[DFT-r2SCAN] Zr36Ga12O12N in Pm, #6, spin polarisation off: enthalpy of formation = -1.5 eV atom⁻¹
[DFT-r2SCAN] Y3Cu2Al7 intermetallic in R-3m, #166, (01-15) surface: electron work function = 3.6 eV
[DFT-r2SCAN] LaPd2Sb2 in P4/nmm: enthalpy of formation = -1.0 eV atom⁻¹
[DFT-r2SCAN] Ba24GeSi7O40 in I-4m2, (101) surface: E_surf = 1.0 J m⁻²
[DFT-r2SCAN] iron boride Fe5B6 in Cmmm, #65 (remark: another defect is cheaper): formation energy E_f of the most favorable swap defect between two different elements = 3.76 eV
[r²SCAN+rVV10] NaIrSe2 in R-3m: enthalpy of formation = -0.7 eV atom⁻¹
[r²SCAN+U] h-MnInO3 in P63cm, #185: surface V_O formation energy = 2.89 eV
[r²SCAN+rVV10] LiYGa4 intermetallic in P-6m2, #187, along: 0 0 1: ideal tensile strength (ITS) = 9.5 GPa, critical strain at the ideal tensile strength = 14 %
[DFT-r2SCAN] protactinium tantalum oxide PaTaO5 in C2/c, #15: net magnetization = 0.0 μ_B/atom
[DFT-r2SCAN] In2GeSe in I-42d, #122: optical dielectric constant calculated with r2SCAN = 13.53
[DFT-r2SCAN] YTa2N4 in Cmcm, interstitial S (remark: with one N atom pushed out of its site): S binding energy (one added atom) = -5.13 eV, partial atomic volume of a single added S atom = 19.2 Å3
[DFT-r2SCAN] KAsO3 in P-1, #2: density = 3.06 g cm⁻³, energy relative to competing phases = -18 meV/atom, atomization energy per atom = 4.08 eV atom⁻¹
[DFT-r2SCAN] La2Pd4Cu3 intermetallic in Cmce, #64: net magnetization = 0.0 μ_B/atom
[HSEsol] CaTiTeO6 in P312, #149: theoretical lowest direct bandgap = 4.75 eV, theoretical E_g^SOC = 4.43 eV, density = 4.60 g cm⁻³
[DFT-r2SCAN] AlB2-type TiB2(0001) slab: E_surf = 4.4 J m⁻²
[DFT-HSE06] wurtzite ZnO: theoretical E_gap = 2.5 eV; vs observed: band gap = 3.25 eV
[DFT-r2SCAN] Pd12PbBi3 intermetallic in Pmm2, #25, H at an interstitial site: H binding energy (one added atom) = -0.14 eV, partial atomic volume of a single added H atom = 5.0 Å3, net spin moment change of the simulation cell after inserting one hydrogen atom = 0.00 Bohr magnetons
[DFT-r2SCAN] BeCN2(100) slab in I-4m2, #119: E_surf = 0.5 J m⁻²
[DFT-r2SCAN] sodium barium aluminum hydride NaBaAlH6 in F-43m, #216: net magnetization = 0.0 μ_B/atom
[DFT-r2SCAN] BaLa7Mg5Nb3O24(100) slab in P1, #1, against: InP: semilocal ionization energy = 5.73 eV, electron affinity (semilocal DFT) = 1.97 eV
[DFT-r2SCAN] sulvanite-type Cu3VTe4 in P-43m: average volume per atom = 26 Å³ per atom
[HSE06+D3] bismuth indium sulfide Bi3InS6 in R3m, #160: average volume per atom = 24 Å³ per atom
[DFT-r2SCAN] scandium iron germanide Sc3FeGe3 in C2/m, #12: shear modulus = 64 GPa, Young's modulus = 158 GPa
[DFT (LDA)] Pt5Be4Cd intermetallic in P4/mmm, #123: average volume per atom = 12 Å³ per atom
[DFT-HSE06] Cu2Ga2Te3S in C2, #5: theoretical E_gap = 1.4 eV
[DFT-r2SCAN] iron cobalt silicide Fe2Co3Si in P-3m1, #164, neutral Co monovacancy: M_tot(with vacancy) − M_tot(pristine) = -2.47 Bohr magnetons
[DFT-HSE06] SiTeS in C2/m, #12: theoretical lowest direct bandgap = 2.81 eV, theoretical E_g^SOC = 2.47 eV, density = 2.71 g cm⁻³, energy relative to competing phases = 22 meV/atom
[r²SCAN+rVV10] magnesium mercury selenide Mg2HgSe3 in Cmc21, #36: density = 5.00 g cm⁻³, energy relative to competing phases = 29 meV/atom, atomization energy per atom = 3.11 eV atom⁻¹
[DFT-r2SCAN] BaY4Si5O17 in P21/m, #11, neutral O monovacancy, oxygen-rich environment: defect formation enthalpy ΔH_f = 5.8 eV
[r²SCAN+rVV10] barium zinc fluoride BaZnF4 in Cmc21, #36: enthalpy of formation = -3.5 eV atom⁻¹
[DFT-r2SCAN] chromium oxide CrO2 in Pnma, #62: shear modulus = 67 GPa, Young's modulus = 172 GPa
[DFT-PBEsol] Bi6SbO12(0001) slab in R-3, #148: E_surf = 0.4 J m⁻²